DFT results

Task: estimate the MACE-MPA-0 (machine-learned potential) result for MgS2Sn [P4/mmm].
Answer: total energy with respect to the Pmmm-ordered phase 67.90 meV/atom

Task: estimate the HSE06 hybrid DFT result for GaHgVZn [Pmma] (remark: doubtful: it includes the strain energy of another functional's geometry).
Answer: total energy with respect to the Pmmm-ordered phase 14.32 meV/atom